Hf5Si3/Si (100) Schottky junction, with interfacial Al; r2SCAN with HSE06 band edges (remark: this method failed its lab check); Ec − EF at the interface: 0.31 eV; EF − Ev at the interface: 0.81 eV
YPd3/c-BN (001) Schottky junction; r2SCAN with HSE06 band edges (remark: this method failed its lab check); Ec − EF at the interface: 4.34 eV; EF − Ev at the interface: 1.44 eV